DFT results

Calculations on Si2Te [No. 63] (shells: Te 5p) with PBEsol-1/2 on Te 5p yield an excess of the least direct gap over the band gap in PBEsol-1/2 on Te 5p of 0.01 eV.